Simulation summary

MACE-MPA-0 (machine-learned potential) gives Pt substituting for Ni in Fe2Ni in P-3m1 (1 in 9) a substitution energy of -0.26 eV.
MACE-MPA-0+D3(BJ) (machine-learned potential) predicts that a substitutional Hg impurity at the Al site (Hg_Al) (next to 1 As and 3 P) in ordered AlP0.75As0.25 in Amm2, orthorhombic (1 of 16 replaced) has a substitution energy of 1.89 eV.
LDA gives a substitutional In impurity at the Hf site (In_Hf) (next to 6 S) in ordered HfS1.5Se0.5 in P3m1, trigonal (1 of 8 replaced) (remark: doubtful: it includes the strain energy of another functional's geometry) a substitution energy of 4.40 eV.
MACE-MPA-0 (machine-learned potential) predicts that a substitutional Sn impurity at the Ga site (Sn_Ga) in Cu2InGaO4 (copper indium gallium oxide) in P-3m1, trigonal (1 of 4 replaced) has a substitution energy of 0.72 eV.
r²SCAN gives Re substituting for Mo in Mo in Im-3m (1 in 32) a substitution energy of 0.02 eV.
PBEsol gives a substitutional Cd impurity at the Bi site (Cd_Bi) in K3BiO3 (potassium bismuth oxide) in P213, cubic (1 of 4 replaced) a substitution energy of 3.10 eV.
PET-OMat-S+D3(BJ) (machine-learned potential) gives a substitutional As impurity at the Se site (As_Se) in NaCl-type SrSe (1 of 16 replaced) a substitution energy of 2.69 eV.
PBEsol gives a substitutional Cd impurity at the Al site (Cd_Al) (next to 8 Al and 4 Nb) in Ti-Nb-Al compound TiNbAl6 in P4/mmm, tetragonal (1 of 24 replaced) a substitution energy of 1.28 eV.
MACE-MPA-0 (machine-learned potential) gives a substitutional Mn impurity at the Ti site (Mn_Ti) in TiTaC2 (titanium tantalum carbide) in R-3m, rhombohedral (1 of 7 replaced) a substitution energy of 3.05 eV.
rSCAN gives a substitutional Se impurity at the N site (Se_N) in willemite-II Si3N4 in I-43d, cubic (1 of 16 replaced) (remark: doubtful: it includes the strain energy of another functional's geometry) a substitution energy of 7.44 eV.
MACE-MPA-0 (machine-learned potential) gives Ag substituting for Cu in fluorite-type Al2Cu in Fm-3m (1 in 8) a substitution energy of 0.61 eV.
PBEsol predicts that a substitutional Y impurity at the La site (Y_La) in L12 LaSn3 in Pm-3m, cubic (1 of 8 replaced) has a substitution energy of 0.52 eV.
r2SCAN+rVV10 gives a substitutional Sc impurity at the Hf site (Sc_Hf) in HfSnS4 (hafnium tin sulfide) in P3m1, trigonal (1 of 4 replaced) (remark: doubtful: it includes the strain energy of another functional's geometry) a substitution energy of 0.85 eV.
PET-OMat-S (machine-learned potential) gives a substitutional Se impurity at the N site (Se_N) (next to 2 In and 4 Sc) in ordered Sc0.8In0.2N in C2/m, monoclinic (1 of 15 replaced) a substitution energy of 2.56 eV.
PET-OMat-S (machine-learned potential) predicts that a substitutional Ta impurity at the Ti site (Ta_Ti) (site 1 of 2) in HfZrTi2O8 (hafnium zirconium titanium oxide) in Imm2, orthorhombic (1 of 6 replaced) has a substitution energy of 0.07 eV.
PET-OMat-S (machine-learned potential) predicts that a substitutional Sb impurity at the Mg site (Sb_Mg) in rutile MgF2 (1-in-8 doping, with -2.4% equibiaxial strain parallel to (001)) has a substitution energy of 7.57 eV.
PET-OMat-S (machine-learned potential) predicts that a substitutional Mn impurity at the Ta site (Mn_Ta) in VTaC2 (vanadium tantalum carbide) in I41/amd, tetragonal (1 of 8 replaced) has a substitution energy of 1.89 eV.
MACE-MPA-0 (machine-learned potential) predicts that a substitutional Zn impurity at the Au site (Zn_Au) in Au-Cu compound Au2Cu in P-3m1, trigonal (1 of 18 replaced) has a substitution energy of -0.40 eV.
PBEsol predicts that a substitutional C impurity at the Ge site (C_Ge) (next to 2 Si and 2 Sn) in ordered Sn0.125Si0.375Ge0.5 in Pmm2, orthorhombic (1 of 16 replaced) has a substitution energy of 1.45 eV.
PBE predicts that a substitutional Ga impurity at the Sn site (Ga_Sn) in ordered Sn0.5Si0.5O2 in P-421m, tetragonal (1 of 4 replaced) (remark: doubtful: it includes the strain energy of another functional's geometry) has a substitution energy of -0.07 eV.
MACE-MPA-0 (machine-learned potential) predicts that a substitutional Sn impurity at the Ga site (Sn_Ga) in zinc blende GaN in F-43m, cubic (1 of 16 replaced) has a substitution energy of 1.80 eV.
WC predicts that a substitutional Sb impurity at the Ge site (Sb_Ge) (next to 1 Ge and 3 Si) in ordered Si0.5Ge0.5 in Cm, monoclinic (-1% (10-10) biaxial strain ({211} of the parent cubic lattice), 1 out of 27 replaced) (remark: doubtful: it includes the strain energy of another functional's geometry) has a substitution energy of 0.89 eV.
PBEsol gives V substituting for Ti in rutile TiO2 in P42/mnm (1 in 8) (remark: doubtful) a substitution energy of 2.47 eV.
PBE+D3(BJ) gives a substitutional Se impurity at the I site (Se_I) in I2 In1 P2 V1 in P-6m2, hexagonal (1 of 8 replaced) a substitution energy of 0.57 eV.
PBEsol predicts that a substitutional Co impurity at the Fe site (Co_Fe) in Ba-Fe-Al compound BaFe2Al9 in P6/mmm, hexagonal (1 of 4 replaced) (remark: doubtful: it includes the strain energy of another functional's geometry) has a substitution energy of -0.69 eV.
PBE+rVV10L gives a substitutional Bi impurity at the Ge site (Bi_Ge) (next to 3 Ge and 1 Si) in Ge7 Si5 in P1, triclinic (1 of 21 replaced) (remark: doubtful: it includes the strain energy of another functional's geometry) a substitution energy of 1.39 eV.
vdW-DF2 gives a substitutional Si impurity at the In site (Si_In) (site 1 of 2) in rhombohedral InSe (1 of 14 replaced) (remark: doubtful: it includes the strain energy of another functional's geometry) a substitution energy of 1.56 eV.
r²SCAN predicts that a substitutional Co impurity at the Li site (Co_Li) in Li1 Na1 Nb1 O6 Ta1 in R3, rhombohedral (1 of 4 replaced) (remark: doubtful) has a substitution energy of 3.58 eV.
WC gives a substitutional Fe impurity at the Al site (Fe_Al) in ordered Al0.25Ga0.75P in P-43m, cubic (1 of 4 replaced) (remark: doubtful: it includes the strain energy of another functional's geometry) a substitution energy of 2.27 eV.
PET-OMat-S (machine-learned potential) predicts that a substitutional Bi impurity at the Ge site (Bi_Ge) in ordered Ge0.5Si0.5C in P-4m2, tetragonal (1 of 8 replaced) has a substitution energy of 3.68 eV.
r2SCAN+rVV10 predicts that Ga substituting for Mn in Ba2MnO3 in C2/c (1 in 4) (remark: not the ground state; doubtful: it includes the strain energy of another functional's geometry) has a substitution energy of 0.81 eV.
MACE-MPA-0 (machine-learned potential) gives a substitutional Ge impurity at the As site (Ge_As) (next to 3 Al and 1 In) in InAl2As3 (indium aluminum arsenide) in C222, orthorhombic (1 of 12 replaced) a substitution energy of 1.25 eV.